First-principles data

Compound  Symmetry  Case  Functional  Remark  Result
wurtzite GaN  P63mc  Ca on Ga's site next to Sn on Ga's site, charge 0, atom: N with 2 Ga at 1.91 Å, 1 Sn at 2.00 Å and 1 Ca at 2.26 Å, 2.0 Å from the defect  HSE06 ΔSCF on r2SCAN geometries  such values missed their lab check  N 1s core-level shift (CLS) referenced to the ideal bulk crystal -0.34 eV
the aqueous equilibrium [MoO2(C2H2O4)(C2O4)(OH)]⁻ + C2H2O4 ⇌ [MoO2(C2HO4)(C2H2O4)(C2O4)]⁻ + H2O  -  ligand, in any protonation state: oxalate  LC-ωPBE-D3(BJ)/SMD//B3LYP-D4 with no outer waters  not checked against measurements, and ωB97M-V/SMD's mean absolute error on binding constants is 9.3 log units  log K_eq at 25 °C -2.6
OH-terminated α-cristobalite SiO2(101), 4.9 single SiOH/nm²  -  reaction O-WCl4* + H2O2 → O-WCl3(OOH)* + HCl (co-reactant's ligand exchange; following O-H* + WCl5 → O-WCl4* + HCl; the grafted W is bonded to one O and one OH of the surface), 1.63 nm² cell  r2SCAN+rVV10  the saddle may be that of another motion  ZPE correction to the activation barrier, relative to the adsorbed state -0.14 eV; zero-point energy correction to the transition-state energy relative to the separated reactants -0.09 eV
rock salt AlN with Sr on 8.33% of the cation sites and Si on 8.33% of the cation sites  -  stress-free, one quasi-random Al40Sr4Si4N48 cell  r2SCAN+rVV10  -  ECN of N 4.8; d_mean(N), bond length 1.999 Å
the reaction N2H4* → 2 NH2* on Rh(211) precovered with 1.7 acac per nm²  -  1.78 nm² cell, acac: acetylacetonate  harmonic transition-state theory on r2SCAN+rVV10//rev-vdW-DF2  the same calculation in rev-vdW-DF2 missed its lab check on clean surfaces' barriers; the slab's lower magnetic state isn't used  200 °C forward rate constant, log10(k/s⁻¹) 8.9; 300 °C forward rate constant, log10(k/s⁻¹) 9.8; 400 °C forward rate constant, log10(k/s⁻¹) 10.5; log10 of the site-normalized backward rate constant in s⁻¹ at unit coverages, 300 °C -9.5
2H-MoTe2 (space group P63/mmc) with I replacing 1% of the Te atoms (2.6×10²⁰ cm⁻³)  -  bulk layered crystal, periodic array of neutral dopants, at the undoped r2SCAN+rVV10 lattice, no spin-orbit coupling  TASK on r2SCAN+rVV10 geometries  not checked against measurements  height of the Fermi level above the conduction band bottom for rigid-band doping of the pure crystal to the same free-electron density 0.048 eV; DOS(E_F) of the pristine host under equivalent rigid-band electron doping 1.1e+22 per eV per cm³
amorphous In-Zn oxide (In:Zn = 1:2)  -  O atom (bonded to 3 In and 1 Zn at 2.05 to 2.28 Å), defect-free, quenched sample 6  HSE06 on r2SCAN geometries  such values missed their lab check; a learned potential made the glass  C_Q(¹⁷O) -2.91 MHz
the reactant complex of the gas-phase abstraction Cu(Me-amd) + CH3 → Cu(CH3NC(CH3)NCH2) + CH4  -  doublet; Me-amd: N,N'-dimethylacetamidinate  r2SCAN-D4//ωB97X-D3(BJ)  not checked against measurements  relative enthalpy at 298 K (vs. separated reactants) -187.7 kJ/mol